Computed values

Ag<sub>2</sub>MgSiSe<sub>4</sub> (I-42m) by HSE06 => calculated energy band gap 1.83 eV
CuAl<sub>3</sub>Sb<sub>2</sub>Te<sub>2</sub> (P-4m2) by HSE06 => cell volume per atom 28.5 Å³ per atom
V<sub>3</sub>Re(211) surface (Fm-3m) by r2SCAN => surface energy 3.38 J/m²
ordered Hg<sub>0.2</sub>Cd<sub>0.8</sub>S (I-4) by r2SCAN => net spin moment 0.00 μB per atom
BaAu2GeSe4 (C2221) by r2SCAN+rVV10 => cell volume per atom 27.0 Å³ per atom
Ca3PbTi4O12 (Pm) by r2SCAN+rVV10 => net spin moment 0.00 μB per atom
MgTaN2 (I41/amd), (100) surface by r2SCAN => vacuum work function 2.22 eV
CuHg2AlTe4 (Pmn21) by r2SCAN's bands fitted to HSE06's (with spin-orbit coupling) => HSE06 band gap of the underlying bands, including spin–orbit coupling 0.80 eV
Nd3As2Se (Immm) by r2SCAN => bulk modulus B<sub>0</sub> 77 GPa
La<sub>2</sub>Ge<sub>2</sub>Se(01-18) surface (R-3m) by r2SCAN+D4 => vacuum work function 3.23 eV
Mn2Sn3O8 (C2/m) by r2SCAN+U => modulus of rigidity 44 GPa, elastic modulus (E) 119 GPa
In<sub>2</sub>S<sub>5</sub> (C2/c) by a calculation of effective masses (r2SCAN on HSE06+D3's structure, without spin-orbit coupling) => electron DOS mass 0.39 mₑ, hole DOS mass 1.82 mₑ, avg. m<sub>h</sub>* 1.95 mₑ, smallest splitting between the lowest and next conduction bands near the conduction band minimum 0.00 eV, minimum directional electron effective mass 0.32 mₑ, m*<sub>e</sub> along the heaviest axis 0.49 mₑ
Li<sub>3</sub>Cd<sub>2</sub>In<sub>3</sub> (Immm) by r2SCAN+rVV10 => modulus of rigidity 20 GPa, elastic modulus (E) 52 GPa
Nb<sub>8</sub>Fe (Fmmm) by r2SCAN => density 8.53 g/cc, E<sub>hull</sub> (compound itself excluded from the hull) 55 meV atom⁻¹, cohesive energy 6.19 eV atom⁻¹, density of states at the Fermi level 1.07 per eV per atom
DyAgSe<sub>2</sub> (I4<sub>1</sub>md) by r2SCANh => formation energy per atom -1.46 eV atom⁻¹
Cd4BeS5 (I-4) by a photodiode's simulation (drift-diffusion, with HSE06's gap and carriers and r2SCAN+rVV10's spectrum) (remark: for evenly absorbed light, since the calculation absorbs none) => photodiode f<sub>3dB</sub> 10.51 GHz, J<sub>sat</sub> 3550.3 A/cm²
CaBi<sub>2</sub>Ta<sub>2</sub>O<sub>9</sub> (calcium bismuth tantalate) (I4/mmm) by HSE06 => calculated minimum vertical gap between the valence and conduction bands 4.19 eV, calculated band gap in the presence of spin-orbit coupling 3.23 eV
Nd<sub>2</sub>EuS<sub>4</sub> (I-42d) by r2SCAN+rVV10 (remark: 4f moments left out; the magnetic order is undecided) => net spin moment 1.00 μB per atom
Y<sub>3</sub>FeAl<sub>3</sub>Si<sub>2</sub> (P-62m) by r2SCAN => maximum on-site magnetic moment 2.17 μ_B, spontaneous magnetization 0.00 T, magnitude of the spin polarization at the Fermi level 0.00 %, E(lowest non-FM order) − E(FM) -225 meV per magnetic atom
Ca<sub>5</sub>Cr<sub>2</sub>N<sub>7</sub> (P-1) by r2SCAN => density 3.38 g/cc, E<sub>hull</sub> (compound itself excluded from the hull) -14 meV atom⁻¹, cohesive energy 4.82 eV atom⁻¹
Cd<sub>2</sub>ZnS<sub>3</sub> (Cmc2<sub>1</sub>) by r2SCAN+rVV10 => bulk modulus B<sub>0</sub> 68 GPa
BaRh6B4 (P6/mmm) by r2SCAN => modulus of rigidity 90 GPa, elastic modulus (E) 233 GPa
ZrNi<sub>4</sub>Zn (F-43m) by r2SCAN+rVV10 => formation energy per atom -0.40 eV atom⁻¹
Sc5AsSe4 (Immm) by r2SCAN => ρ<sub>ph</sub>(300 K) along the best-conducting direction (r2SCAN, SOC-corrected where applicable) 35.06 uOhm cm, phonon-limited resistivity–density product at 300 K 182.7 μΩ cm g/cm³
Cr4ZnGaC2 (P-6m2) by PBEsol => density 7.11 g/cc, E<sub>hull</sub> (compound itself excluded from the hull) 30 meV atom⁻¹, density of states at the Fermi level 0.71 per eV per atom
Mn3(SeO3)4 (P-1) by r2SCAN+U+rVV10 => modulus of rigidity 16 GPa, elastic modulus (E) 41 GPa
orthorhombic NdFe6Ga6 (Immm) by r2SCAN => modulus of rigidity 68 GPa, elastic modulus (E) 168 GPa
InSb<sub>3</sub>Se<sub>6</sub> (P2<sub>1</sub>/m) by AMSET without the carriers' screening of phonons (r2SCAN's bands fitted to HSE06's, with spin-orbit coupling) => polar optical phonon (POP) fraction of intrinsic electron scattering at 600 K 94 %, best-to-worst-axis S²σ ratio at 600 K from AMSET, at the electron concentration that maximizes the best-axis S²σ 17.2, (S²σ)_max along the best-performing axis (n-type, T = 600 K, AMSET) 13.4 μW/(cm K²), σ (AMSET, n<sub>e</sub> = 10¹⁹ cm⁻³, T = 600 K) 52 S/cm, μ<sub>n</sub> from AMSET at 600 K and 10¹⁹ electrons/cm³ 32 cm²/Vs
FeAl (iron monoaluminide) (P4/mmm) by r2SCAN => density 5.44 g/cc, E<sub>hull</sub> (compound itself excluded from the hull) 45 meV atom⁻¹, cohesive energy 4.33 eV atom⁻¹, density of states at the Fermi level 0.50 per eV per atom; vs observed: FeAl (B2, Pm-3m): density = 5.5 g/cm³
ordered MgSn<sub>0.5</sub>Ge<sub>0.5</sub>N<sub>2</sub> (Pmn2<sub>1</sub>) by perturbation theory (r2SCAN) => ε<sub>inf</sub> specified in the AMSET settings 5.1
Ti2HgN (P63/mmc) by the Boltzmann equation for a metal (r2SCAN, scaled by Ziman's formula, with PBEsol's spin-orbit correction) => ρ<sub>ph</sub>(77 K) from Ziman's formula (r2SCAN, with any SOC correction) 2.25 uOhm cm
NdAgO2 (R-3m) by r2SCAN => cell volume per atom 18.5 Å³ per atom